DFT results

alpha-cristobalite SiO$_{2}$ (101) surface carrying 4.9 × 10¹⁴ single silanols/cm², band of the bend of OH bonded to Si (mixed with the Si-O stretch of OH bonded to Si; 2 modes per cell) at the reacting site after the step O-H* + Si(nPr)Cl3 → O-SiCl3* + C3H8, 1.6 nm² cell by r2SCAN+rVV10 (remark: such values missed their lab check in r2SCAN+rVV10; the product may have lower forms) -> ν̃_harm of the band's lowest-wavenumber component 860 cm-1, position of the band's highest-lying mode in the harmonic approximation 872 cm-1, harmonic frequency (E ⊥ surface) 872 cm-1, harmonic IR band position for light polarized parallel to the surface 866 cm-1
bare α-Al2O3(0001), band of the antisymmetric C-H stretch of CH3 bonded to Si (mixed with the antisymmetric C-H stretch of CH3 bonded to N; 4 modes per cell) at the reacting site after the step SiMe2(NMe2)2 → SiMe2(NMe2)* + NMe2*, 1.4 nm² cell by r2SCAN+rVV10 (remark: such values missed their lab check in r2SCAN+rVV10; other bonds also changed, which the equation doesn't show; the product may have lower forms) -> ν̃_harm of the band's lowest-wavenumber component 3077 cm-1, position of the band's highest-lying mode in the harmonic approximation 3127 cm-1, harmonic frequency (E ⊥ surface) 3105 cm-1, harmonic IR band position for light polarized parallel to the surface 3086 cm-1
($\bar{1}$11)-oriented monoclinic HfO$_{2}$ with a bare surface, band of the antisymmetric C-H stretch of CH3 bonded to Si (5 modes per cell) at the reacting site after the step SiMe3Cl → SiMe3* + Cl*, 1.3 nm² cell by r2SCAN+rVV10 (remark: such values missed their lab check in r2SCAN+rVV10; the product may have lower forms) -> ν̃_harm of the band's lowest-wavenumber component 3078 cm-1, position of the band's highest-lying mode in the harmonic approximation 3112 cm-1, harmonic frequency (E ⊥ surface) 3086 cm-1, harmonic IR band position for light polarized parallel to the surface 3093 cm-1
a-InGaZnO$_{4}$ terminated by OH at an areal density of 6.9 nm⁻², band of the antisymmetric C-H stretch of CH3 bonded to Al (4 modes per cell) at the reacting site after the step O-H* + AlMe3 → O-AlMe2* + CH4, 1.2 nm² cell by r2SCAN+rVV10 (remark: such values missed their lab check in r2SCAN+rVV10; one small patch, and a learned potential made the glass; the product may have lower forms) -> ν̃_harm of the band's lowest-wavenumber component 3055 cm-1, position of the band's highest-lying mode in the harmonic approximation 3067 cm-1
AlN(10-10), with one NH2 on each top Al and one H on each top N, band of the Hf-N stretch of N bonded to two C and Hf (mixed with the rock of CH3 bonded to N; 2 modes per cell) at the reacting site after the step N-H* + Hf(NMe2)4 → N-Hf(NMe2)3* + HNMe2, 0.9 nm² cell by r2SCAN+rVV10 (remark: noisy force constants; the product may have lower forms) -> ν̃_harm of the band's lowest-wavenumber component 523 cm-1, position of the band's highest-lying mode in the harmonic approximation 531 cm-1
otherwise hydrogen-terminated Si(110) surface, band of the rock of GeH3 bonded to Ge (2 modes per cell) at the reacting site after the step Ge2H6(g) → GeH3* + GeH3* (at two bonded surface atoms (bare Si and bare Ge)), 1.3 nm² cell by r2SCAN+rVV10 (remark: the product may have lower forms) -> ν̃_harm of the band's lowest-wavenumber component 462 cm-1, position of the band's highest-lying mode in the harmonic approximation 473 cm-1
clean Ir(111) surface, band of the antisymmetric deformation of CH3 bonded to Al (2 modes per cell) at the reacting site before the step Cl* + AlMe2* → AlMe2Cl (earlier: AlMe2Cl monomer dissociates at its bond to Cl), 1.0 nm² cell by r2SCAN+rVV10 (remark: such values missed their lab check in r2SCAN+rVV10) -> ν̃_harm of the band's lowest-wavenumber component 1424 cm-1, position of the band's highest-lying mode in the harmonic approximation 1430 cm-1
bare Ru(0001), band of the in-plane vibration of H bonded to three Ru (mixed with the bend of CH bonded to two C and Ru; the lower in wavenumber of 2 such; 2 modes per cell) at the reacting site before the step C5H5* + H* → CpH (earlier: CpH dissociates at a bond to H), 1.0 nm² cell by r2SCAN+rVV10 (remark: such values missed their lab check in r2SCAN+rVV10) -> ν̃_harm of the band's lowest-wavenumber component 882 cm-1, position of the band's highest-lying mode in the harmonic approximation 888 cm-1